Simulation summary

* Y2Pt2In3 [C2/m], neutral indium-on-platinum antisite defect, 28-atom host supercell: HISS density of states within about 0.4 eV of the Fermi level 0.439 states/eV per atom
* La3P2S (11-20) [P-3m1], 10.5-Å-thick slab: optB86b-vdW density of states within about 0.2 eV of the Fermi level 0.263 states/eV per atom
* Mg2LaY2 [Cmcm]: r2SCAN lattice constant a 3.837 Å, lattice constant b 28.25 Å, lattice constant c 5.580 Å, density 4.011 g/cm³, mean distance to the nearest neighbour 3.310 Å, shortest distance between two atoms 3.272 Å
* SnSeTe (010) [Pnma], 8.0-Å-thick slab: MS-B86bl calculated band gap 0.52 eV
* La2FeMoCu2Al10 [C2]: HSE06 (remark: doubtful) net moment 0.14 μB/atom
* ZrNi2Cu (100) [I4/mmm], 3.8-Å-thick slab: HSE06 density of states within about 0.2 eV of the Fermi level 0.595 states/eV per atom
* Sc2Y2As2BiSb [Pm]: r2SCAN density 6.125 g/cm³, mean distance to the nearest neighbour 2.864 Å, mean distance from Sb to its 6 nearest neighbours 3.016 Å, mean distance from Bi to its 6 nearest neighbours 3.038 Å
* Y2IrRh [Fm-3m], palladium replacing iridium, 1 out of 8: vdW-DF2 substitution energy 0.19 eV
* In5Ga2P6As [Cm]: LDA (remark: doubtful: it includes the strain energy of another functional's geometry) energy of formation -0.25 eV/atom
* orthorhombic yttrium nickelate perovskite: r2SCAN density of states within about 0.4 eV of the Fermi level 0.124 states/eV per atom, spin polarisation near the Fermi level 98.58 %, largest spin moment on one atom 0.966 μB; vs expt.: YNiO3 (monoclinic perovskite, P21/c): ordered moment 0.7 μB (for Ni, Ni4+ site of charge-disproportionated structure)
* YMnGe, (001) film, roughly 14 angstroms thick, using the ordered phase's crystallographic axes, outermost yttrium atoms replaced by lanthanum: r2SCAN density of states within about 0.2 eV of the Fermi level 0.766 states/eV per atom, spin polarisation near the Fermi level -4.42 %, largest spin moment on one atom 3.306 μB
* Sc2TaNbGe2, (001) film, about 15 Å thick, with Ti for the outermost Sc: optB86b-vdW work function 3.85 eV
* In2AlN2P [Pm], arsenic replacing phosphorus (next to 4 In), 1 out of 4: LDA density of states within about 0.4 eV of the Fermi level 0.074 states/eV per atom
* ScAlN2 [P4mm], neutral aluminum-on-scandium antisite defect (site 1 of 3), 48-atom cell, chemical potentials of the pure elements: PBEsol defect formation energy 1.17 eV
* PbBrI (110) [Pnma], 10.0-Å-thick slab: LDA ionization energy 6.25 eV
* YAuBi2, (101) film, approximately 8 Å in thickness, {112}-oriented in the parent tetragonal frame, tin in place of the outermost bismuth: BEEF-vdW density of states within about 0.2 eV of the Fermi level 0.706 states/eV per atom
* BaZnSn2 [C2/c], copper replacing zinc, 1 out of 8: r2SCAN substitution energy 0.08 eV
* Cs2HfCl4Br2 [C2/m]: HISS+SOC calculated smallest direct gap 5.538 eV
* Ni2AgSi [P4/mmm], (110) surface, 3.9 Å film: SevenNet-l3i5 (machine-learned potential) surface energy 1.20 J/m2
* AlPSiS, neutral silicon-on-aluminum antisite defect in a sheet, 48-atom host supercell: HSE12s calculated widest gap near the Fermi level 2.239 eV, largest spin moment on one atom 0.032 μB
* Nb3Al2 (100) [P4/mbm], 17.4-Å-thick slab: AM05 work function 3.79 eV
* KYO2 [P63/mmc], neutral hydrogen interstitial, 32-atom host supercell: HSE06 calculated widest gap near the Fermi level 5.045 eV, calculated gap between filled and empty levels 0.000 eV
* Ca2CdBi2 (100) [Cmc21], 9.5-Å-thick slab: PBEsol surface energy 0.76 J/m2
* NiPt7Sn8 [P-3m1]: PBEsol volume 19.7 Å³/atom
* CaZnTeO5 [C2/c], (010) surface, 9.2 Å film: BEEF-vdW ionization energy 6.38 eV
* AgAsS [Pnma]: r2SCAN lattice constant a 12.02 Å, lattice constant b 3.874 Å, lattice constant c 6.042 Å
* CdZn3Se2Te2 [Cm]: PBEsol (remark: without LO-TO splitting) top optical phonon 210 cm-1
* AlP3 [R-3m], (0001) surface, 9.1 Å film: HSE06 calculated band gap 1.04 eV
* IrGeP (110) [Pmn21], 10.1-Å-thick slab: HISS calculated band gap 0.00 eV
* RbCdInCl6 [P312], neutral Cl interstitial, 27-atom cell: HSE06 largest shift of a host atom 0.435 Å
* Sc2In3N5 (11-20) [R3m], 5.2-Å-thick slab: HSE06 surface energy 1.59 J/m2
* Y2RhSn (100) [P21/m], 11.6-Å-thick slab: optB88-vdW calculated band gap 0.00 eV